Simulation summary

We ran r²SCAN on Zr6MnAu (Pmmm) and found that its electronic DOS in a window of about ±0.4 eV centered on the Fermi energy is 0.949 states/eV per atom and its energy relative to the ordered I4/mmm structure is -42.55 meV atom⁻¹. When BaAgNiAl5 (C2/m) (-0.75% uniaxial strain along [010]) is calculated with LDA, the electronic DOS in a window of about ±0.4 eV centered on the Fermi energy is 0.327 states/eV per atom. We ran r²SCAN on OsAlO4 (P21/c) and found that its electronic DOS in a window of about ±0.4 eV centered on the Fermi energy is 0.375 states/eV per atom, its spin polarization near the Fermi level is -25.98 % and its largest on-site spin moment is 0.802 μB. We ran rSCAN on Pt2Al (Pnma) (+2.4% biaxial strain in the (010) plane) and found that its electronic DOS in a window of about ±0.4 eV centered on the Fermi energy is 0.350 states/eV per atom.